Calculations on TiSi3C4 (P3m1) with PBEsol+DMFT yield a largest lasting moment of a d shell in the paramagnet of 0.045 μB and a largest instantaneous moment of a d shell of 1.468 μB.

With SevenNet-0 (machine-learned potential), we obtain for orthorhombic WSiC2 (Pmc2_1) a shear modulus (Hill average) of 72.00 GPa, a Young's modulus (Hill average) of 194.1 GPa, a Poisson's ratio (Hill average) of 0.348, a longitudinal speed of sound in a polycrystal of 5.867 km/s, a transverse speed of sound in a polycrystal of 2.834 km/s and an elastic Debye temperature of 427.4 K.